Computed values

| Formula | Space group | Case | Theory | Remark | Result |
|---|---|---|---|---|---|
| NbMo$_2$Al$_8$ | - | (100) slab, ~14 Å thick, indexed on the ordered crystal's axes, outermost Al replaced by Co | HISS | - | calculated VBM–CBM gap 0.00 eV |
| YCuS2 | P3m1 | (11-20) surface, 5.8 Å film | vdW-DF-cx | - | electron affinity χ 3.21 eV |
| Tl$_2$HgSiSe$_4$ | I$\bar{4}$2m, No. 121 | neutral v$_\text{Si}$ defect, 32 atoms per supercell | LDA | - | calculated largest spacing between adjacent energy levels near the Fermi level 0.539 eV; calculated HOMO-LUMO gap 0.539 eV |
| KAuBr$_3$ | C2/m, No. 12 | - | r²SCAN | doubtful | harmonic average of the effective mass of holes over crystal directions 0.632 m_e |
| ordered Ga$_{0.75}$Al$_{0.25}$As$_{0.75}$Sb$_{0.25}$ | Cm, No. 8 | - | r²SCAN | - | unit-cell parameter a 7.086 Å; length of lattice vector b 4.095 Å; c-axis lattice parameter 13.60 Å; volumetric mass density 4.978 g cm⁻³; average nearest-neighbor distance 2.475 Å; average distance from Al to its 4 nearest neighbors 2.532 Å |
| In$_3$AsS$_3$ | P1, No. 1 | Sn$_\text{As}$ defect, 1 out of 4 | vdW-DF-cx | doubtful | net spin magnetization integrated over the cell 0.003 μ_B; highest spin moment of any atom 0.001 μ_B |
| Ti$_5$In$_3$ | Cmmm, No. 65 | neutral v$_\text{In}$ defect (next to 2 In and 10 Ti), 32 atoms per supercell | r²SCAN | - | near-Fermi-level density of states (DOS, window half-width ≈ 0.4 eV) 1.159 states/eV per atom |
| Pt$_3$NiCuAl$_3$ | R3, No. 146 | Pd$_\text{Ni}$ defect, 1 out of 4 | vdW-DF3-opt1 | - | near-Fermi-level density of states (DOS, window half-width ≈ 0.4 eV) 0.406 states/eV per atom |
| La$_3$Rh$_2$CuIn$_3$ | P31m, No. 157 | neutral In$_\text{La}$ defect, 27 atoms per supercell | HSE06 | - | near-Fermi-level density of states (DOS, window half-width ≈ 0.4 eV) 0.489 states/eV per atom |
| Ti$_9$ZnIn$_2$ | P4/mmm, No. 123 | neutral v$_\text{In}$ defect, supercell size: 24 atoms, reference: pure elements | SOGGA | doubtful: it includes the strain energy of another functional's geometry | ΔE$_f$ 3.94 eV |
| Zr2Mo3Si4 | P21/c | neutral Ar interstitial, 36-atom cell, from the pure elements | PET-MAD-S 1.6 (machine-learned potential) | - | ΔE$_f$ 9.87 eV |
| CuPbF6 | P-1 | neutral Pb-on-Cu antisite, 32-atom cell | LDA+U | - | net spin magnetization integrated over the cell 3 μ_B; highest spin moment of any atom 0.782 μ_B |
| Y$_2$CuSe | Cmcm, No. 63 | (100)-oriented surface, film 11.6 angstroms in thickness | vdW-DF3-opt1 | - | near-Fermi-level density of states (DOS, window half-width ≈ 0.2 eV) 0.799 states/eV per atom |
| CdPo | F-43m | (110) surface, 7.1 Å film | N12-SX | - | electron affinity χ 3.52 eV |
| CoPt$_3$Ni$_2$ | C2/m, No. 12 | (100)-oriented surface, film 12.9 angstroms in thickness | HSE06 | - | WF 4.75 eV |
| Mg$_{14}$InSn | P4/mmm, No. 123 | neutral N$_\text{i}$ defect, supercell size: 32 atoms, reference: pure elements | MACE-MPA-0 (machine-learned potential) | - | ΔE$_f$ -1.47 eV |
| Fe$_4$Co$_3$NiB$_4$ | Amm2, No. 38 | neutral v$_\text{Co}$ defect (next to 4 B, 4 Co, 4 Fe and 3 Ni), 36 atoms per supercell | r²SCAN | - | mean outward relaxation of the nearest neighbours around the defect -0.026 Å; displacement d$_{max}$ of the most displaced host atom 0.142 Å |
| Cu$_2$PS$_4$ | I$\bar{4}$2m, No. 121 | (100)-oriented surface, film 13.3 angstroms in thickness | r²SCAN | - | specific surface energy 0.33 J/m² |
| KInAs | P$\bar{1}$, No. 2 | - | BEEF-vdW | - | harmonic average of the effective mass of holes over crystal directions 0.753 m_e |
| PbAl$_2$ZrO$_6$ | P$\bar{3}$m1, No. 164 | (11$\bar{2}$0)-oriented surface, film 5.2 angstroms in thickness | HISS+SOC | - | calculated minimum direct energy gap 3.472 eV |
| MgAsP | Pna21 | - | TASK | - | harmonic average of the effective mass of holes over crystal directions 1.127 m_e |
| Cs$_2$RbAsF$_6$ | Fm$\bar{3}$m, No. 225 | Pb$_\text{As}$ defect, 1 out of 4 | r²SCAN | - | net spin magnetization integrated over the cell 1 μ_B; highest spin moment of any atom 0.235 μ_B |
| ordered Mg$_{0.5}$Hg$_{0.5}$S | - | (010) slab, ~9 Å thick, indexed on the ordered crystal's axes, outermost Hg replaced by Pb | HSE06 | - | electron affinity χ 4.56 eV |
| ordered Hf$_{0.5}$Ti$_{1.5}$CN | P4/mmm, No. 123 | neutral v$_\text{N}$ defect (next to 2 Hf and 4 Ti), 32 atoms per supercell | BLYP | - | near-Fermi-level density of states (DOS, window half-width ≈ 0.4 eV) 0.324 states/eV per atom |
| NbPtAu | Cmcm, No. 63 | - | SevenNet-l3i5 (machine-learned potential) | without LO-TO splitting | highest-frequency Γ mode without LO–TO splitting 189 cm^-1 |
| Cd$_3$Hg$_3$SeTe$_5$ | P3m1, No. 156 | neutral Se$_\text{i}$ defect, supercell size: 36 atoms, reference: pure elements | r²SCAN | - | ΔE$_f$ 0.59 eV |
| Nb3MoCN2 | Immm | (100) surface, 10.9 Å film | r²SCAN | - | average nearest-neighbor distance 2.113 Å; separation of the film's two opposite outermost atomic planes 9.147 Å; minimum interatomic distance 2.006 Å |
| ordered Ir$_3$In$_{0.5}$Al$_{0.5}$ | P4/mmm, No. 123 | neutral v$_\text{In}$ defect, 32 atoms per supercell | HSE06 | - | near-Fermi-level density of states (DOS, window half-width ≈ 0.4 eV) 0.715 states/eV per atom |
| ordered Cd$_{0.5}$Zn$_{0.5}$S$_{0.5}$Se$_{0.5}$ | Pmn2$_1$, No. 31 | Cl$_\text{Se}$ defect, 1 out of 8 | HSE06 | doubtful: it includes the strain energy of another functional's geometry | substitutional energy 1.40 eV |
| Sc$_3$As$_2$Se | Immm, No. 71 | (010)-oriented surface, film 10.8 angstroms in thickness | r²SCAN | - | average nearest-neighbor distance 2.664 Å; separation of the film's two opposite outermost atomic planes 8.488 Å; minimum interatomic distance 2.597 Å |
| W7Ag | Cmmm | - | r2SCAN+rVV10+SOC | - | near-Fermi-level density of states (DOS, window half-width ≈ 0.2 eV) 0.431 states/eV per atom |
| IrRh$_2$Co$_3$Ni$_2$ | C2/m, No. 12 | - | r²SCAN | - | average distance from Ni to its 12 nearest neighbors 2.591 Å; average distance from Co to its 12 nearest neighbors 2.591 Å |